CoCrAs (P-62m, #189)
functional: r²SCAN
μ0M: 1.25 T
spin polarization at EF: -44 %

Sc2V2O7 (Fd-3m)
functional: r²SCAN+U
μ0M: 0.20 T

Sc3MgO (Cm)
functional: r²SCAN
μ0M: 0.089 T
spin polarization at EF: 28 %

Ir₄Co₅ (I4/mmm, #139)
functional: r²SCAN
μ0M: 1.22 T
spin polarization at EF: -19 %